Computed values

1. Cu3SbS4 (P-43m), Mg substituting for Cu, 1 in 12: r2SCAN average DOS within approximately ±0.4 eV of the Fermi level 0.269 states/eV per atom
2. NaBiHf2O6 (C2/m), N substituting for O (2-fold site), 1 in 18: HISS computed occupied-unoccupied gap 2.789 eV, total magnetic moment per cell 1 μB, maximum spin magnetic moment on a single atom 0.718 μB